Computed values

Within PET-MAD-S 1.6 (machine-learned potential), W2MoV3Si3 in I4mm (remark: without LO-TO splitting) is found to have an ω_max(Γ) of 378 cm^-1.

Within LDA, In2Bi2Te3 in R-3m is found to have an E_f of -0.22 eV atom⁻¹.